Ga6P5As [No. 156] (+1% equibiaxial strain in (0001)) was studied in DFT (PBE), where its lattice constant a equals 3.951 Å, its lattice constant c equals 19.28 Å, its density equals 4.130 g/cm³, its mean distance to the nearest neighbour equals 2.404 Å, its shortest distance from As to its first shell of neighbours equals 2.447 Å and its longest distance from As to its first shell of neighbours equals 2.489 Å.

Within rev-vdW-DF2, magnesium tin oxide (MgSnO2) [No. 99] is found to have a theoretical smallest direct gap of 2.062 eV.